Computed values

r2SCAN+rVV10 run on (110) surface of silicon with every outermost atom terminated by a single fluorine atom, etch step (*Si)(*SiF)2SiF + HF(g) → (*SiF)2SiF2 + *SiH (HF breaking the Si-Si back bond), simulation cell of 1.25 nm² finished: Δμ⊥ per cell (initial surface → TS, outward positive) = 0.12 e Å, partial atomic charge (Hirshfeld) of the reacting F in the transition structure = -0.01 e, partial atomic charge (Hirshfeld) of the reacting H in the transition structure = 0.15 e, outward supercell dipole with surface-bound products minus that of the starting surface = -0.05 e Å
r2SCAN+rVV10 run on β-Si3N4(0001) (OH: 6.0 nm⁻², NH: 6.0 nm⁻²), etch step (*N)2(*NH)Si(OH) + HF(g) + NH3(g) → (*N)(*NH)SiF(OH) + *NH + NH3(g) (HF breaking the Si-N back bond (to *N), with NH3 as the proton's relay), simulation cell of 1.50 nm² (remark: the saddle covers only a later part of the step; the surface is metastable, as it has a lower form) finished: Δμ⊥ per cell (initial surface → TS, outward positive) = 0.56 e Å